Computed values

We ran HSE06+D3(BJ) on HfSe<sub>3</sub> (hafnium selenide) in P2<sub>1</sub>/m and found that its lowest optical-branch frequency at the BZ center (negative for an imaginary mode) is 51.59 1/cm.